Simulation summary

When Os3BeMn4Ti8 [No. 221] is calculated with DFT-PBE, the V/N is 13.9 A^3/atom. When ordered GaSb0.25As0.75 [No. 215] is calculated with DFT-PBEsol, the density ρ is 5.382 g/cc, the mean nearest-neighbor separation is 2.489 Å, the lattice parameter a is 5.779 Å, the average distance from Sb to its 4 nearest neighbors is 2.586 Å and the average distance from As to its 4 nearest neighbors is 2.475 Å. We ran DFT (LDA) on a ZnSiN2(11-20) slab [No. 160] (9.3 Å thick film) (remark: doubtful: it includes the strain energy of another functional's geometry) and found that its surface formation energy is 1.60 J m-2. We ran DFT-r2SCAN on the neutral O_{i} defect in Cu2O [No. 224] (24-atom cell, Cu-rich growth conditions) (remark: doubtful: it includes the strain energy of another functional's geometry) and found that its E_form is 1.41 eV.